rev-vdW-DF2 run on ScRu2Bi in Fm-3m (remark: doubtful) finished: avg. Fermi velocity vF = 2.456 10⁵ m/s
PBEsol run on TiPtNiZn in I-4m2 finished: avg. Fermi velocity vF = 1.542 10⁵ m/s, arithmetic mean of the Voigt and Reuss shear moduli = 66.38 GPa, modulus of elasticity (Hill average) = 179.1 GPa, elastic stiffness constant C11 = 227.9 GPa, elastic stiffness constant C12 = 185.5 GPa, elastic stiffness constant C13 = 167.9 GPa